Calculations on Rb4V2O7 (C2/m) with r²SCAN+rVV10 yield a modulus of elasticity in shear of 19 GPa and an E of 48 GPa.
Calculations on Li5TmMg2Ir2 (R-3m) with r2SCAN meta-GGA yield a theoretical density of 5.91 g/cm3, an energy above the convex hull of competing phases of 56 meV atom⁻¹ and a density of states at the Fermi level of 0.36 per eV per atom.